* Q³ α-cristobalite SiO$_{2}$(101) surface (4.9 SiOH nm⁻²), band of the antisymmetric Si-O stretch of O bonded to two Si (one mode per cell) at the reacting site before the step O-SiMe3* + SiH2Cl2 → O-SiH2Cl* + SiMe3Cl (earlier: SiMe3(NMe2) binds at O-H and loses NMe2 as HNMe2), in-plane cell area of 1.6 nm²: r2SCAN+rVV10 (remark: not checked against measurements) IR intensity per cell with the field normal to the surface 310 km/mol
* otherwise H-covered Si(110), band of the Si-C stretch of CH3 bonded to Si (one mode per cell) at the reacting site after the step SiH3CH3(g) → SiH3* + CH3* (at two bonded surface atoms (bare Si and bare Si)), 1.3 nm² cell: r2SCAN+rVV10 (remark: not checked against measurements; the product may have lower forms) IR intensity per cell with the field normal to the surface 0.9 km/mol